Simulation summary

Rh(acac)3 adsorbed on Rh(111) precovered with 0.6 acac per nm² (1.57 nm² cell, acac: acetylacetonate) was studied in rev-vdW-DF2, where its shortest C-Rh distance (adsorbate C, surface Rh) equals 2.16 Å, its shortest O-Rh distance (adsorbate O, surface Rh) equals 2.05 Å, its longest carbon-carbon bond length in the adsorbate equals 1.52 Å, its longest Rh-O bond length in the adsorbate equals 2.09 Å and its longest C-O bond length in the adsorbate equals 1.41 Å.